Sn3PbS2Se2 [C2/m]
functional: MACE-MPA-0 (machine-learned potential)
transverse wave speed cT in a polycrystalline solid: 1.825 km s⁻¹
Debye temperature from elastic constants: 202.7 K

AsBa4P3Zn2 [Cm, monoclinic]
functional: PET-MAD-S 1.6+D3(BJ) (machine-learned potential)
transverse wave speed cT in a polycrystalline solid: 2.005 km s⁻¹
Debye temperature from elastic constants: 219.3 K

Br2Cl2F4KRb3 [Amm2, orthorhombic]
functional: PBEsol
transverse wave speed cT in a polycrystalline solid: 1.564 km s⁻¹
Debye temperature from elastic constants: 179.2 K

Hg4AsP7 [P1]
functional: PBEsol
transverse wave speed cT in a polycrystalline solid: 2.154 km s⁻¹
Debye temperature from elastic constants: 251.5 K

HgS3Zn2 [C2, monoclinic]
functional: PBEsol
transverse wave speed cT in a polycrystalline solid: 2.192 km s⁻¹
Debye temperature from elastic constants: 272.3 K

MgZnCdO3 [P1]
functional: MACE-MPA-0+D3(BJ) (machine-learned potential)
transverse wave speed cT in a polycrystalline solid: 2.432 km s⁻¹
Debye temperature from elastic constants: 344.2 K

LaO8V2Y [I-4, tetragonal]
functional: PET-OMAD-S (machine-learned potential)
transverse wave speed cT in a polycrystalline solid: 3.064 km s⁻¹
Debye temperature from elastic constants: 440.9 K

CuSn4 [Ccce, orthorhombic]
functional: PBEsol
transverse wave speed cT in a polycrystalline solid: 1.515 km s⁻¹
Debye temperature from elastic constants: 178.0 K

Cu2In2STe3 [C2, monoclinic]
functional: PBEsol
transverse wave speed cT in a polycrystalline solid: 1.922 km s⁻¹
Debye temperature from elastic constants: 213.4 K

Cd3Ge2MgRh4 [Cm, monoclinic]
functional: PET-OMat-S (machine-learned potential)
transverse wave speed cT in a polycrystalline solid: 2.080 km s⁻¹
Debye temperature from elastic constants: 264.9 K

ordered Ba0.25Sr0.75Cl2 [Pm-3m, cubic]
functional: PET-MAD-S 1.6 (machine-learned potential)
transverse wave speed cT in a polycrystalline solid: 2.095 km s⁻¹
Debye temperature from elastic constants: 226.3 K

Sm6Zn2CuAl3 [Cmmm]
functional: PET-OMat-S (machine-learned potential)
transverse wave speed cT in a polycrystalline solid: 1.879 km s⁻¹
Debye temperature from elastic constants: 216.4 K

BeCd3Te4 [Cm, monoclinic]
functional: PET-OMAD-S (machine-learned potential)
transverse wave speed cT in a polycrystalline solid: 1.681 km s⁻¹
Debye temperature from elastic constants: 178.9 K

Sc2Se2Te [Immm, orthorhombic]
functional: PBEsol
transverse wave speed cT in a polycrystalline solid: 2.493 km s⁻¹
Debye temperature from elastic constants: 278.3 K

Nb2O6Pb [C2/m, monoclinic]
functional: PBEsol
transverse wave speed cT in a polycrystalline solid: 2.670 km s⁻¹
Debye temperature from elastic constants: 362.6 K

Cu2HgSnTeSe3 [Cm]
functional: MACE-MPA-0 (machine-learned potential)
transverse wave speed cT in a polycrystalline solid: 1.595 km s⁻¹
Debye temperature from elastic constants: 177.9 K

As6Ba2Ca3Sr [R32, rhombohedral]
functional: PBEsol
transverse wave speed cT in a polycrystalline solid: 2.398 km s⁻¹
Debye temperature from elastic constants: 256.7 K

As2S2Se2Sr [P1, triclinic]
functional: PBEsol
transverse wave speed cT in a polycrystalline solid: 1.391 km s⁻¹
Debye temperature from elastic constants: 155.3 K

GeHfO8Sn2 [Cmmm, orthorhombic]
functional: PBEsol
transverse wave speed cT in a polycrystalline solid: 3.689 km s⁻¹
Debye temperature from elastic constants: 542.2 K

Bi2La3PSbY [Pm, monoclinic]
functional: PET-MAD-S 1.6 (machine-learned potential)
transverse wave speed cT in a polycrystalline solid: 2.074 km s⁻¹
Debye temperature from elastic constants: 214.6 K

Cl4F4K3Rb [Amm2, orthorhombic]
functional: HSE03
transverse wave speed cT in a polycrystalline solid: 1.639 km s⁻¹
Debye temperature from elastic constants: 191.2 K

Cd3MgS2Se2 [Fmm2, orthorhombic]
functional: PBEsol
transverse wave speed cT in a polycrystalline solid: 1.861 km s⁻¹
Debye temperature from elastic constants: 211.2 K

MnNi4 [I4/m, tetragonal]
functional: r2SCAN
transverse wave speed cT in a polycrystalline solid: 3.231 km s⁻¹
Debye temperature from elastic constants: 481.0 K

Cu2In2SSe4Zn [Cm, monoclinic]
functional: PBEsol
transverse wave speed cT in a polycrystalline solid: 2.096 km s⁻¹
Debye temperature from elastic constants: 246.1 K

Br3ClORbV [P1, triclinic]
functional: PET-OMat-S (machine-learned potential)
remark: doubtful: it relaxed to a cell whose proportions differ from the given one's by over 8%
transverse wave speed cT in a polycrystalline solid: 0.980 km s⁻¹
Debye temperature from elastic constants: 100.8 K

Cu2Ni2PdSc [Imm2, orthorhombic]
functional: PET-OMat-S (machine-learned potential)
transverse wave speed cT in a polycrystalline solid: 2.807 km s⁻¹
Debye temperature from elastic constants: 394.3 K

AlO3Y [Imma, orthorhombic]
functional: PBEsol
transverse wave speed cT in a polycrystalline solid: 4.379 km s⁻¹
Debye temperature from elastic constants: 672.4 K
measured: AlO3Y (perovskite structure, Pnma): transverse speed of sound 4.57 km/s (polycrystal)

CrB-type SiSr [Cmcm, orthorhombic]
functional: PBEsol
transverse wave speed cT in a polycrystalline solid: 3.025 km s⁻¹
Debye temperature from elastic constants: 333.0 K

AgCuV3 [Cmcm, orthorhombic]
functional: PET-OMat-S (machine-learned potential)
transverse wave speed cT in a polycrystalline solid: 2.333 km s⁻¹
Debye temperature from elastic constants: 324.4 K

CoCu4PtSc6 [C2/m, monoclinic]
functional: SevenNet-l3i5 (machine-learned potential)
transverse wave speed cT in a polycrystalline solid: 2.294 km s⁻¹
Debye temperature from elastic constants: 298.2 K

Ta2NbMn3Co3Ga3 [Imm2]
functional: MACE-MPA-0 (machine-learned potential)
transverse wave speed cT in a polycrystalline solid: 2.878 km s⁻¹
Debye temperature from elastic constants: 403.6 K

Br2GeI2In2 [C2/m, monoclinic]
functional: PBEsol
transverse wave speed cT in a polycrystalline solid: 1.250 km s⁻¹
Debye temperature from elastic constants: 129.9 K